First-principles data

Q: What does DFT (PBEsol) give for Hf₂TaTiN₂ (space group Amm2)?
A: The formation energy is -1.28 eV/atom.

Task: estimate the DFT (r2SCAN) result for PbSnSSe (space group R3m).
Answer: formation energy -0.53 eV/atom

Q: What does hybrid DFT (HSE06) give for Cs2ZnF4 (space group I4/mmm)?
A: The formation energy is -2.69 eV/atom.

Task: estimate the hybrid DFT (HSE06) result for Ta₃Mo₅ (space group P4/mmm).
Answer: formation energy -0.21 eV/atom

Task: estimate the hybrid DFT (HSE06) result for Y₃Cu₂Al (space group P4/mmm) (remark: doubtful: it includes the strain energy of another functional's geometry).
Answer: formation energy -0.34 eV/atom

Q: What does DFT (PBEsol) give for Ta₂VSi₆ (space group C222)?
A: The formation energy is -0.57 eV/atom.

Task: estimate the r2SCAN+SOC result for AgCu₂Sn (space group I4̄m2).
Answer: formation energy 0.13 eV/atom

Q: What does hybrid DFT (HSE06) give for InGa₃PSbAs₂ (space group Pmm2)?
A: The formation energy is -0.37 eV/atom.

Task: estimate the DFT (PBEsol) result for Al₂CO (aluminum monoxycarbide) (space group R3̄m).
Answer: formation energy -1.29 eV/atom

In the lab, CuInTe2 (I-42d) shows a formation enthalpy of -107.1 kJ/mol.
Q: What does DFT (LDA) give for chalcopyrite copper indium telluride?
A: The formation energy is -0.23 eV/atom.

Task: estimate the PET-OMat-S (machine-learned potential) result for ZrTi₂CuIn₂ (space group I4/mmm).
Answer: formation energy -0.16 eV/atom

Q: What does LAK give for InGa₂Sn (space group Fm3̄m)?
A: The formation energy is 0.23 eV/atom.